Simulation summary

silylated SiO2 (α-cristobalite, (101) face) with 2.4 –OSi(CH₃)₃ and 2.4 residual OH per nm², N atom (in C2H6N; bonded to 2 C, and to C of the surface) of reacted Sn(NMe2)4 (split into C4H12N2Sn (with no bond to the surface), C2H6N (on Si) and C3H9N (with CH3 from the slab, with no bond to the surface)), adsorbed at a surface density of 0.61 × 10¹⁴ per cm² | PBEsol ΔSCF on r²SCAN+rVV10 geometries (remark: not checked against measurements; one of several forms of this termination; other products may be lower) | core-level N 1s binding-energy shift (relative to N bonded to 2 C and Sn in gaseous Sn(NMe2)4) 1.00 eV
beta-Si3N4, C–vacancy complex (CN–VN), charge +2, on the N site with 3 Si at 1.73 Å and the N site with 3 Si at 1.73 to 1.74 Å, atom: N with 3 Si at 1.66 to 1.77 Å, 2.8 Å from the defect | r²SCAN ΔSCF (remark: such values missed their lab check) | core-level N 1s binding-energy shift (relative to the same site in the perfect crystal) 1.75 eV | core-level N 1s binding-energy shift (relative to the mean over N's sites in the perfect crystal) 1.85 eV | initial-state part of the N 1s shift (relative to the same site in the perfect crystal) 1.87 eV | final-state (screening) part of the N 1s shift (relative to the same site in the perfect crystal) -0.12 eV
hydroxyl-covered monoclinic HfO2(-111) with OH densities of 2.3 nm⁻² (terminal) and 2.3 nm⁻² (bridging), N atom (bonded to 2 C and Si, and to Hf of the surface) of intact adsorbed trimethyl(pyrrolidino)silane, adsorbed at a surface density of 0.76 × 10¹⁴ per cm² | HSE06 ΔSCF on r²SCAN+rVV10 geometries (remark: not checked against measurements) | core-level N 1s binding-energy shift (relative to N bonded to 2 C and Si in gaseous SiMe3(NC4H8)) 0.66 eV
Si(100)-(2×1) with two H atoms per dimer, one at each end, N atom (in C10H24MoN3; bonded to 2 C and Mo) of the adsorbed product of the step Si-H* + Mo(NtBu)2(NMe2)2 → Si-Mo(NtBu)2(NMe2)* + HNMe2, adsorbed at a surface density of 0.85 × 10¹⁴ per cm² | r²SCAN ΔSCF on r²SCAN+rVV10 geometries (remark: not checked against measurements; the product may have lower forms) | core-level N 1s binding-energy shift (relative to N bonded to 2 C and Mo in gaseous Mo(NtBu)2(NMe2)2) 0.13 eV | initial-state part of the N 1s shift (relative to N bonded to 2 C and Mo in gaseous Mo(NtBu)2(NMe2)2) 1.56 eV | final-state (screening) part of the N 1s shift (relative to N bonded to 2 C and Mo in gaseous Mo(NtBu)2(NMe2)2) -1.43 eV
clean TiN(100), N atom (in H9NSi3; bonded to 3 Si, and to Ti of the surface) of reacted trisilylamine (rearranged), adsorbed at a surface density of 0.86 × 10¹⁴ per cm² | r²SCAN ΔSCF on r²SCAN+rVV10 geometries (remark: not checked against measurements; other products may be lower) | core-level N 1s binding-energy shift (relative to N bonded to 3 Si in gaseous SiH3(NSi2H6), after adding the adsorbate-free surface's work function) -2.96 eV | initial-state part of the N 1s shift (relative to N bonded to 3 Si in gaseous SiH3(NSi2H6), after adding the adsorbate-free surface's work function) -0.62 eV | final-state (screening) part of the N 1s shift (relative to N bonded to 3 Si in gaseous SiH3(NSi2H6), after adding the adsorbate-free surface's work function) -2.34 eV
Ru(0001)-(1×1)-H with H in all fcc hollows, N atom (in C11H24HfN3, which has no bond to the surface; bonded to H, 2 C and Hf) of reacted HfCp(NMe2)3 (turned into C11H24HfN3 (with H from the slab, with no bond to the surface)), adsorbed at a surface density of 0.99 × 10¹⁴ per cm² | RPBE ΔSCF on r²SCAN+rVV10 geometries (remark: not checked against measurements; other products may be lower; the hole is probably overscreened in this small cell; a charge-transfer final state, so the main line may lie higher) | core-level N 1s binding-energy shift (relative to N bonded to 2 C and Hf in gaseous HfCp(NMe2)3, after adding the adsorbate-free surface's work function) 2.85 eV
wurtzite GaN (P63mc), As on Ga's site, charge 0, atom: N with 4 Ga at 1.87 to 2.21 Å, 2.7 Å from the defect | HSE06 ΔSCF on r²SCAN geometries (remark: such values missed their lab check) | core-level N 1s binding-energy shift (relative to the perfect crystal) -1.51 eV
amorphous InGaZnO4 bearing 6.9 OH groups per square nanometer, N atom (bonded to 2 C and Sn, and to Ga of the surface; one of 2 alike) of intact adsorbed Sn(NMe2)4, adsorbed at a surface density of 0.86 × 10¹⁴ per cm² | r²SCAN ΔSCF on r²SCAN+rVV10 geometries (remark: not checked against measurements; one small patch, and a learned potential made the glass; the surface is metastable, as it has a lower form; at best metastable, as a reacted form is lower) | core-level N 1s binding-energy shift (relative to N bonded to 2 C and Sn in gaseous Sn(NMe2)4) 0.42 eV | initial-state part of the N 1s shift (relative to N bonded to 2 C and Sn in gaseous Sn(NMe2)4) 1.69 eV | final-state (screening) part of the N 1s shift (relative to N bonded to 2 C and Sn in gaseous Sn(NMe2)4) -1.27 eV
bare RuAl(110), N atom (in C2H6N; bonded to 2 C, and to Al and Ru of the surface) of reacted Sn(NMe2)4 (split into C6H18N3Sn (on Al and Ru) and C2H6N (on Al and Ru)), coverage 1.00 per nm² | r²SCAN ΔSCF on r²SCAN+rVV10 geometries (remark: not checked against measurements; other products may be lower) | core-level N 1s binding-energy shift (relative to N bonded to 2 C and Sn in gaseous Sn(NMe2)4, after adding the adsorbate-free surface's work function) -0.46 eV | initial-state part of the N 1s shift (relative to N bonded to 2 C and Sn in gaseous Sn(NMe2)4, after adding the adsorbate-free surface's work function) 1.80 eV | final-state (screening) part of the N 1s shift (relative to N bonded to 2 C and Sn in gaseous Sn(NMe2)4, after adding the adsorbate-free surface's work function) -2.26 eV
bare NiSi(010), in the setting Pnma, whose b is the shortest axis, N atom (bonded to 2 Si and 2 Ni of the surface) of adsorbed atomic N, coverage 0.89 per nm² | PBEsol ΔSCF on r²SCAN+rVV10 geometries (remark: not checked against measurements; the thin slab distorts; the surface is metastable, as it has a lower form) | core-level N 1s binding-energy shift (relative to N bonded to 3 H in gaseous NH3, after adding the adsorbate-free surface's work function) -3.90 eV
Al1 N1, N antisite on the Al site (NAl), charge 0, atom: N with 3 Al at 1.80 to 1.81 Å, 3.1 Å from the defect | PBEsol ΔSCF on r²SCAN geometries (remark: such values missed their lab check) | core-level N 1s binding-energy shift (relative to the perfect crystal) -1.60 eV
pristine molybdenum (110) substrate, N atom (bonded to 3 C, and to Mo of the surface; one of 2 alike) of intact adsorbed 1,3-dimethylimidazol-2-ylidene, adsorbed at a surface density of 0.89 × 10¹⁴ per cm² | PBEsol ΔSCF on r²SCAN+rVV10 geometries (remark: not checked against measurements) | core-level N 1s binding-energy shift (relative to N bonded to 3 C in gaseous IMe, after adding the adsorbate-free surface's work function) -0.96 eV
pristine rhodium (111) substrate, N atom (bonded to 3 Rh of the surface) of adsorbed atomic N, adsorbed at a surface density of 1.01 × 10¹⁴ per cm² | PBEsol ΔSCF on r²SCAN+rVV10 geometries (remark: not checked against measurements) | core-level N 1s binding-energy shift (relative to N bonded to 3 H in gaseous NH3, after adding the adsorbate-free surface's work function) -2.56 eV
Al0.25Ga0.75N/SiO2 heterostructure formed on the polar surfaces of Al0.25Ga0.75N, N atom (bonded to 1 H at 1.02 Å, 2 Al at 1.90 Å and 1 Ga at 1.95 Å; 0.9 Å into the Al0.25Ga0.75N from the interface at the N face (000-1) of Al0.25Ga0.75N) in a stack | PBEsol ΔSCF on HSE06 geometries (remark: atoms' shifts narrowly missed their lab check; one small model of the interface) | core-level N 1s binding-energy shift (relative to the mean line inside the Al0.25Ga0.75N) 0.68 eV | initial-state part of the N 1s shift (relative to the mean line inside the Al0.25Ga0.75N) -0.12 eV | final-state (screening) part of the N 1s shift (relative to the mean line inside the Al0.25Ga0.75N) 0.80 eV
bare NiAl(110), N atom (bonded to H and 2 C, and to Al of the surface) of intact adsorbed HNEt2, coverage 1.08 per nm² | PBEsol ΔSCF on r²SCAN+rVV10 geometries (remark: not checked against measurements) | core-level N 1s binding-energy shift (relative to N bonded to H and 2 C in gaseous HNEt2, after adding the adsorbate-free surface's work function) 0.31 eV
pristine tungsten (110) substrate, N atom (bonded to 2 H and C, and to W of the surface) of intact adsorbed aniline, adsorbed at a surface density of 0.88 × 10¹⁴ per cm² | r²SCAN ΔSCF on r²SCAN+rVV10 geometries (remark: not checked against measurements) | core-level N 1s binding-energy shift (relative to N bonded to 2 H and C in gaseous aniline, after adding the adsorbate-free surface's work function) 0.17 eV | initial-state part of the N 1s shift (relative to N bonded to 2 H and C in gaseous aniline, after adding the adsorbate-free surface's work function) 2.82 eV | final-state (screening) part of the N 1s shift (relative to N bonded to 2 H and C in gaseous aniline, after adding the adsorbate-free surface's work function) -2.65 eV